{"compound": "lithium niobate (LiNbO₃)", "space_group": "No. 15", "system": "(001)-oriented surface, film thickness 4.9 Å", "method": "HSEsol", "ionization potential (IP) [eV]": 7.37}
{"compound": "platinum disulfide (PtS₂)", "space_group": "No. 164", "system": "neutral antisite S on the Pt sublattice, 27-atom simulation cell", "method": "PBE+D3(BJ)", "average outward relaxation of the first-neighbor shell around the defect [Å]": 0.090, "maximum host-atom displacement [Å]": 0.097}
{"compound": "InGaAlP3", "space_group": "Cm", "system": "(010) surface, 4.0 Å film", "method": "PBE", "nearest-neighbor distance averaged over all atoms [Å]": 2.346, "z_max − z_min of the slab's atomic positions [Å]": 2.458, "smallest interatomic separation [Å]": 2.307}
{"compound": "face-centered cubic lanthanum", "system": "(001)-oriented surface, film thickness 10.2 Å", "method": "PBEsol", "specific surface energy [J/m²]": 0.86}
{"compound": "ordered Al₁.₅In₀.₅GaTe₂S₂", "space_group": "No. 6", "method": "PET-OMat-S (machine-learned potential)", "E_form [eV atom⁻¹]": -0.45}
{"compound": "Sn₃Y", "space_group": "No. 221", "system": "(111)-oriented surface, film thickness 5.3 Å", "method": "r²SCAN+rVV10", "remark": "doubtful", "DOS within ~0.2 eV of EF [states/eV per atom]": 0.455}
{"compound": "ε-FeSi-type nickel monosilicide", "system": "Au atom occupying a Ni lattice site, dopant: Au, 25%", "method": "r²SCAN", "DOS within ~0.4 eV of EF [states/eV per atom]": 0.359}
{"compound": "copper (Cu)", "space_group": "No. 225", "system": "(110)-oriented surface, film thickness 18.9 Å", "method": "PBEsol", "nearest-neighbor distance averaged over all atoms [Å]": 2.498, "z_max − z_min of the slab's atomic positions [Å]": 17.53, "smallest interatomic separation [Å]": 2.453}
{"compound": "Pt₂Th", "space_group": "No. 227", "system": "neutral Pt vacancy defect, 24-atom simulation cell", "method": "PBEsol", "DOS within ~0.4 eV of EF [states/eV per atom]": 0.800}
{"compound": "ordered W₀.₂₅Mo₀.₇₅S₀.₅Se₁.₅", "space_group": "No. 8", "system": "Cr atom occupying a Mo lattice site (site 1 of 3), substituted fraction x = 1/6", "method": "PET-OMat-S+D3(BJ) (machine-learned potential)", "substitution energy [eV]": 0.70}
{"compound": "NdKO₂", "space_group": "No. 166", "system": "(112̄0)-oriented surface, film thickness 3.6 Å", "method": "PBE", "largest atomic spin magnetic moment [μ_B]": 2.831}
{"compound": "ordered In₀.₂Ga₀.₆Al₀.₂P", "space_group": "No. 160", "system": "(112̄0)-oriented surface, film thickness 5.9 Å", "method": "r²SCAN", "specific surface energy [J/m²]": 0.91}
{"compound": "α-CV₂", "system": "(010)-oriented surface, film thickness 5.7 Å", "method": "LDA", "vacuum work function [eV]": 3.82}
{"compound": "ordered CuGa₀.₅Al₀.₅Se₂", "space_group": "No. 82", "method": "PBEsol", "a [Å]": 5.569, "c [Å]": 11.05}
{"compound": "SnSi₂Ge₃", "space_group": "No. 44", "system": "(010)-oriented surface, 18.2 Å film with H-terminated surfaces", "method": "PBEsol", "ionization potential (IP) [eV]": 4.14}
{"compound": "PtPb4", "space_group": "P4/nbm", "system": "(100) surface, 10.0 Å film", "method": "PET-OMat-S (machine-learned potential)", "specific surface energy [J/m²]": 0.52}